Simulation summary

| formula | symmetry | theory | remark | result |
|---|---|---|---|---|
| HfNbTa2Ge2 | Cmcm | MACE-MPA-0 (machine-learned potential) | - | G_VRH 48.74 GPa; aggregate Young's modulus Y (VRH) 133.9 GPa; highest zone-center phonon frequency of the computed cell 240.5 1/cm; Poisson's ratio νH in the Hill approximation 0.374; longitudinal wave velocity of the polycrystalline aggregate 4.481 km s⁻¹; vt (polycrystal) 2.012 km s⁻¹ |
| HfCoGe | P4/nmm, tetragonal | MACE-MPA-0 (machine-learned potential) | - | G_VRH 75.58 GPa; aggregate Young's modulus Y (VRH) 195.6 GPa; C11 229.1 GPa; C12 88.36 GPa; C13 130.1 GPa; C33 299.3 GPa |
| VCoAs | P4/nmm | PET-OMat-S (machine-learned potential) | - | G_VRH 33.35 GPa; aggregate Young's modulus Y (VRH) 92.45 GPa; C11 136.7 GPa; C12 117.8 GPa; C13 122.0 GPa; C33 293.6 GPa |
| KNaHOCl | Pm, monoclinic | MACE-MPA-0 (machine-learned potential) | - | G_VRH 7.75 GPa; aggregate Young's modulus Y (VRH) 20.65 GPa; highest zone-center phonon frequency of the computed cell 3663 1/cm; ΔH_mix relative to K2HOCl (P21/m) and Na2HOCl (P21/m) 1.487 meV per atom; Poisson's ratio νH in the Hill approximation 0.332; longitudinal wave velocity of the polycrystalline aggregate 3.938 km s⁻¹ |
| Rb2TaSBr5 | I4mm, tetragonal | PET-OMat-S+D3(BJ) (machine-learned potential) | - | G_VRH 7.54 GPa; aggregate Young's modulus Y (VRH) 19.33 GPa; C11 30.69 GPa; C12 5.48 GPa; C13 10.21 GPa; C33 20.24 GPa |
| wurtzite MgTe | P63mc | r²SCAN | - | G_VRH 13.45 GPa; aggregate Young's modulus Y (VRH) 36.08 GPa; total energy per atom referenced to the zinc-blende (B3) structure -0.83 meV per atom; Poisson's ratio νH in the Hill approximation 0.341; longitudinal wave velocity of the polycrystalline aggregate 3.864 km s⁻¹ |
| Mg3Ta2O8 | R-3m, rhombohedral | PBEsol | - | G_VRH 57.66 GPa; aggregate Young's modulus Y (VRH) 148.7 GPa; C11 193.5 GPa; C12 71.20 GPa; C13 77.32 GPa |
| Mo2Ag2Cu | I4mm, tetragonal | EAM (force field) | doubtful: it relaxed to a cell whose proportions differ from the given one's by over 8% | G_VRH 36.58 GPa; aggregate Young's modulus Y (VRH) 99.77 GPa; C11 192.2 GPa; C12 72.76 GPa; C13 107.6 GPa; C33 141.4 GPa |
| Pb6HfO8 | Fm-3m, cubic | SevenNet-0 (machine-learned potential) | - | G_VRH 32.10 GPa; aggregate Young's modulus Y (VRH) 84.93 GPa; C11 131.9 GPa; C12 54.06 GPa; C44 28.20 GPa; Poisson's ratio νH in the Hill approximation 0.323 |
| AgGaSO5 | C2/c | MACE-MPA-0 (machine-learned potential) | - | G_VRH 21.96 GPa; aggregate Young's modulus Y (VRH) 59.58 GPa; Poisson's ratio νH in the Hill approximation 0.357; longitudinal wave velocity of the polycrystalline aggregate 4.523 km s⁻¹; vt (polycrystal) 2.135 km s⁻¹; ΘD (elastic) 308.4 K |
| MgZn4Se5 | I-4 | PET-OMAD-S (machine-learned potential) | - | G_VRH 24.43 GPa; aggregate Young's modulus Y (VRH) 64.27 GPa; C11 84.46 GPa; C12 41.25 GPa; C13 48.09 GPa; C33 78.65 GPa |
| Ca4Au2BiP | P2/m, monoclinic | PET-OMat-S (machine-learned potential) | - | G_VRH 24.91 GPa; aggregate Young's modulus Y (VRH) 63.31 GPa; Poisson's ratio νH in the Hill approximation 0.271; longitudinal wave velocity of the polycrystalline aggregate 3.494 km s⁻¹; vt (polycrystal) 1.959 km s⁻¹; ΘD (elastic) 220.8 K |
| GeC3 | Imm2 | r²SCAN | - | G_VRH 245.4 GPa; aggregate Young's modulus Y (VRH) 560.8 GPa; highest zone-center phonon frequency of the computed cell 1086 1/cm; ΔE_mix vs. P63/mmc Ge and P63/mmc C 648.0 meV per atom; Poisson's ratio νH in the Hill approximation 0.143; empirically predicted hardness HV 37.05 GPa |
| Li3AlGa2O6 | P-31m | PBEsol | - | G_VRH 61.15 GPa; aggregate Young's modulus Y (VRH) 158.8 GPa; Poisson's ratio νH in the Hill approximation 0.298 |
| NiPt3Si8 | Pm-3m, cubic | PET-OMAD-S (machine-learned potential) | - | G_VRH 25.53 GPa; aggregate Young's modulus Y (VRH) 72.51 GPa; highest zone-center phonon frequency of the computed cell 386.8 1/cm; ΔH_mix relative to NiSi2 (Fm-3m) and PtSi2 (Fm-3m) 11.29 meV per atom; Poisson's ratio νH in the Hill approximation 0.420; longitudinal wave velocity of the polycrystalline aggregate 4.838 km s⁻¹ |
| NiAlSn | F-43m, cubic | PET-OMat-S (machine-learned potential) | - | G_VRH 37.91 GPa; aggregate Young's modulus Y (VRH) 101.2 GPa; C11 154.8 GPa; C12 75.90 GPa; C44 36.91 GPa; Poisson's ratio νH in the Hill approximation 0.335 |